DFT results

## vacancy on the bcc W(211) surface, bulk-truncated surface
RPBE results
remark: the same calculation in r2SCAN missed its lab check on pure metals' adatoms
migration barrier (along [-111]): 1.31 eV
activation energy of diffusion, formation plus migration (along [-111]): 2.44 eV
migration barrier (across [-111]): 2.13 eV
activation energy of diffusion, formation plus migration (across [-111]): 3.26 eV

## Cu, migration of the Cr(Cu)–V(Cu) pair, path: the lowest for long-range travel
RPBE results
migration barrier: 0.62 eV

## rock-salt TiC in Fm-3m, N migration by the vacancy mechanism, path: the lowest for long-range travel, on C's site, paired with a vacancy of C
DFT-r2SCAN results
remark: not checked against measurements
migration barrier: 3.94 eV

## Nb adatom on Al/Nb-terminated D022 Al3Nb(112), bulk-truncated surface
DFT-PBEsol results
remark: the same calculation in r2SCAN missed its lab check on pure metals' adatoms; its lowest form is Nb on Al's site plus Al adatom; a lower path may exist; uses lower magnetic states in which it wasn't relaxed
migration barrier (along [11-1]): 1.59 eV
activation energy of diffusion, formation plus migration (along [11-1], stoichiometric crystal at 300 °C): 3.78 eV
migration barrier counted from the lowest metastable state on its path (along [11-1]): 0.75 eV
migration barrier (across [11-1]): 1.56 eV
activation energy of diffusion, formation plus migration (across [11-1], stoichiometric crystal at 300 °C): 3.75 eV
migration barrier counted from the lowest metastable state on its path (across [11-1]): 0.59 eV

## hexagonal Ti₅Si₃ in P6₃/mcm, interstitial Sn (Snᵢ) diffusion
RPBE on r2SCAN geometries results
remark: not checked against measurements; a structure wasn't relaxed in its final electronic state
migration barrier (along [001]): 2.84 eV
upper bound on the migration barrier (in all three dimensions): 5.42 eV
solution energy at the highest saddle (against bulk Sn): 3.90 eV
energy of the true interstitial above the lowest form, where it takes a host atom's site: 1.17 eV
migration barrier as a true interstitial, never resting on a host atom's site: 1.66 eV

## TaN in P-6m2, Al migration by the interstitial mechanism
optB86b-vdW on r2SCAN geometries results
remark: not checked against measurements
migration barrier (within the (001) plane): 2.61 eV
upper bound on the migration barrier (in all three dimensions): 4.14 eV
solution energy at the highest saddle (against bulk Al): 11.90 eV

## hexagonal Ti₂AlN in P6₃/mmc, interstitial Cu (Cuᵢ) diffusion
DFT-r2SCAN results
remark: not checked against measurements
migration barrier (within the (001) plane): 0.62 eV
upper bound on the migration barrier (in all three dimensions): 6.49 eV
solution energy at the highest saddle (against bulk Cu): 1.73 eV

## trigonal Ta₂N in P3̄1m, interstitial Ti (Tiᵢ) diffusion
RPBE on r2SCAN geometries results
remark: not checked against measurements; a lower, disordered structure isn't counted; a lower path may be missing
migration barrier (within the (001) plane): 0.99 eV
migration barrier (in all three dimensions): 1.00 eV
solution energy at the highest saddle (against bulk Ti): 7.74 eV

## tetragonal Mo₂N in I4₁/amd, W diffusing by the vacancy mechanism, occupying the Mo lattice site, associated with a missing Mo atom
PBEsol on r2SCAN geometries results
remark: not checked against measurements; the host's order may not be its lowest; the perfect host can distort, which makes this less sure; a lower path may be missing; activation energies built on it missed their lab check
migration barrier (along [100]): 2.67 eV
top of the highest hop in which the guest moves (above the lowest guest-vacancy pair): 2.19 eV

## the Si vacancy on Si/Ti-terminated C49 TiSi2(001), ideal cut
DFT-r2SCAN results
remark: this method missed its lab check on pure metals' adatoms; this ideal face wouldn't be stable in equilibrium
migration barrier (along [100]): 0.91 eV
activation energy of diffusion, formation plus migration (along [100], stoichiometric crystal at 300 °C): 1.82 eV
migration barrier counted from the lowest metastable state on its path (along [100]): 0.61 eV
migration barrier (across [100]): 2.17 eV
activation energy of diffusion, formation plus migration (across [100], stoichiometric crystal at 300 °C): 3.08 eV

## diffusion of the B interstitial or interstitialcy along the Σ5 (210)[001] symmetric tilt grain boundary in diamond-cubic Si, with charge 0
DD-PBE0 results
remark: not checked against measurements; its electronic state is unsure
migration barrier (along [001]): 1.02 eV
migration barrier (along [1-20]): 1.09 eV
migration barrier in the easiest direction minus the bulk's: 0.63 eV
migration barrier in the easiest direction minus the bulk's, plus the segregation energy: -0.40 eV

## bixbyite Y₂O₃, migration of the Ge(Y)–V(Y) pair, path: the lowest for long-range travel, charge -2
DFT-HSE06 results
remark: not checked against measurements
migration barrier: 2.61 eV

## rock-salt TiN in Fm-3m, F migration by the vacancy mechanism, path: the lowest for long-range travel, on N's site, paired with a vacancy of N
DFT-PBEsol results
remark: not checked against measurements
migration barrier: 2.66 eV

## AlN, interstitial Ni (Niᵢ) diffusion, path: the lowest for long-range travel within one plane, charge 0
DFT-r2SCAN results
remark: not checked against measurements
migration barrier: 0.95 eV
migration volume (positive if pressure raises the barrier): 1.1 Å³
slope of the migration barrier with tensile biaxial strain in the (001) plane: -2 meV/%
slope of the migration barrier with tensile strain under uniaxial stress along [100] (minimum over orientations): -26 meV/%
slope of the migration barrier with tensile strain under uniaxial stress along [100] (maximum over orientations): 17 meV/%

## diffusion of the Ni self-interstitial in bulk MnP-type NiSi
DFT-r2SCAN results
remark: not checked against measurements; a path might leave an antisite behind
migration barrier: 2.06 eV

## cubic NbC in Fm3̄m, Al diffusing by the vacancy mechanism, occupying the C lattice site, associated with a missing C atom
DFT-r2SCAN results
remark: not checked against measurements; activation energies built on it missed their lab check
migration barrier (in all three dimensions): 1.97 eV
top of the highest hop in which the guest moves (above the lowest guest-vacancy pair): 1.55 eV